Simulation summary

With r²SCAN with spin–orbit coupling, we obtain for holes in NbSe2Br2 (P-1) (remark: The undoped crystal's own electrons and holes change the coefficient by 10 μV/K or more up to 10¹⁸ per cm³ at 900 K, and the second set's often at heavier doping and lower temperature too. Those values hang on the gap, and on giving electrons and holes the same relaxation time. r2SCAN usually makes a gap too narrow. HSE06 gives these bands a gap of 1.84 eV) a highest power factor over relaxation time (300 K) of 9.6 ×10¹⁰ W/(m K² s), a highest power factor over relaxation time (600 K) of 15 ×10¹⁰ W/(m K² s) and a highest power factor over relaxation time (900 K) of 15 ×10¹⁰ W/(m K² s).
Calculations on MgCr2SnSe6 (R3) with r2SCAN yield an isochoric specific heat at 298 K of 0.326 J/(g K).
With r2SCAN, we obtain for YNiAl2 (#63) a vibrational free energy (50 K) of 40 meV/atom, a vibrational free energy (100 K) of 38 meV/atom, a vibrational free energy (200 K) of 24 meV/atom, a vibrational free energy (298 K) of 0.0 meV/atom, a vibrational free energy (600 K) of -114 meV/atom and a vibrational free energy (1000 K) of -324 meV/atom.
Calculations on Ga2Te3 (Cc) (at 300 K) with r²SCAN+rVV10 yield a frequency below which heat is carried (50%) of 31 cm-1 and a frequency below which heat is carried (90%) of 67 cm-1.
Calculations on p-type transport in Sc2SnTe4 (#12) with r²SCAN with spin–orbit coupling (remark: The undoped crystal's own electrons and holes change the coefficient by 10 μV/K or more up to 10¹⁹ per cm³ at 300 K, up to 10²⁰ at 600 K and up to 10²⁰ at 900 K, and the second set's often at heavier doping and lower temperature too. Those values, of which some even have their sign reversed, hang on the gap, and on giving electrons and holes the same relaxation time. r2SCAN usually makes a gap too narrow. HSE06 gives these bands a gap of 0.27 eV) yield a Seebeck coefficient at 600 K (doping 1e+18 per cm³) of -58 μV/K, a Seebeck coefficient at 600 K (doping 1e+19 per cm³) of -28 μV/K and a Seebeck coefficient at 600 K (doping 1e+20 per cm³) of 111 μV/K.
Calculations on C4H9O3ReS (P212121) with r²SCAN+rVV10 yield a spontaneous polarisation of 0.0 μC/cm².
Calculations on Tm2MgSe4 (#227) (at 600 K) with r²SCAN+rVV10 yield a lattice thermal conductivity of 2.5 W/(m K), an isotopically pure lattice thermal conductivity of 2.6 W/(m K), a lattice thermal conductivity in 100 nm grains of 1.6 W/(m K), a lattice thermal diffusivity of 1.7 mm²/s, an isochoric heat capacity of 1.53 MJ/(m³ K) and a heat capacity weighted anharmonic linewidth percent of frequency of 3.0.
Calculations on p-type transport in ZnSnP14 (#62) with HSE06 yield a highest power factor over relaxation time (300 K) of 10 ×10¹⁰ W/(m K² s), a highest power factor over relaxation time (600 K) of 16 ×10¹⁰ W/(m K² s) and a highest power factor over relaxation time (900 K) of 19 ×10¹⁰ W/(m K² s).